DFT results

crystal, symmetry, case, method, remark, result
ScTaO4, I-4m2, -, r²SCAN, doubtful: it includes the strain energy of another functional's geometry, E_form -3.45 eV/atom
niobium molybdenum selenide NbMoSe4, -, "2D form, +1.5% biaxial strain in its plane", revPBE, -, work function φ 5.44 eV
gallium aluminum antimonide GaAl4Sb5, Imm2, +0.75% biaxial strain in the (100) plane, PET-MAD-S 1.6 (machine-learned potential), -, E_strain 1.048 meV/atom; average in-plane stress (σxx + σyy)/2 (tensile > 0) 0.756 GPa
ZrTi3Ge4Si4, C2, -, r²SCAN, -, unit-cell edge length a 8.539 Å; lattice constant b 4.994 Å; c 8.758 Å; mass density 5.670 g/cm3; average nearest-neighbor distance 2.581 Å; β (conventional cell) 90.06 degrees
VSSe, -, "2D form, -0.5% biaxial strain in its plane", GGA-PBEsol, -, density of states within about 0.2 eV of the Fermi energy 0.683 states/eV per atom; spin polarization P close to the Fermi level -11.12 %; highest spin moment of any atom 0.272 Bohr magnetons; E_strain 0.538 meV/atom; average in-plane stress (tensile positive) -0.508 N/m
Ge2Ga2Te5, P-3m1, +3% biaxial strain in the (0001) plane, rev-vdW-DF2, -, cell volume per atom 27.6 Å³/atom
MgZn3S3Se, R3m, +1.5% uniaxial strain along [1-100], GGA-PBEsol, -, average transverse strain -0.456 %
platinum palladium nickel germanide PtPdNi2Ge4, Pm, "-3% uniaxial strain along [001], other dimensions held", r²SCAN, -, density of states within about 0.2 eV of the Fermi energy 0.260 states/eV per atom
Sn3SiO8, Immm, "+2.25% biaxial strain in the (001) plane, other dimensions held", revPBE, -, directionally averaged hole effective mass (harmonic mean) 1.521 m0
MgGeN2, P3m1, -2.25% biaxial strain in the (0001) plane, MACE-MPA-0+D3(BJ) (machine-learned potential), -, E_strain 11.23 meV/atom; average in-plane stress (σxx + σyy)/2 (tensile > 0) -6.713 GPa
Lu, P63/mmc, "-2.25% uniaxial strain along [0001], other dimensions held", GGA-PBE, -, density of states within about 0.2 eV of the Fermi energy 1.635 states/eV per atom; Fermi velocity averaged over the Fermi surface 3.150 10⁵ m/s; axial stress under uniaxial loading (tensile positive) -2.257 GPa
Cd2BeS2Se, Imm2, -, GGA-PBE, -, cell volume per atom 22.6 Å³/atom
barium calcium rhenium sulfide Ba2CaReS6, I4/m, -, PET-OMAD-S (machine-learned potential), -, E_form -1.29 eV/atom
Sr3Ru2O7, I4/mmm, -4.5% uniaxial strain along [110], GGA-PBEsol, -, density of states within about 0.4 eV of the Fermi energy 0.533 states/eV per atom; spin polarization P close to the Fermi level 3.29 %; axial stress under uniaxial loading (tensile positive) -6.580 GPa
GaSBr, -, "sheet, -0.5% biaxial strain in its plane", PBE0@PBE, -, CBM depth below vacuum 4.20 eV
TlGaSSe, -, 2D form, GGA-PBE, doubtful, VBM depth below vacuum 5.34 eV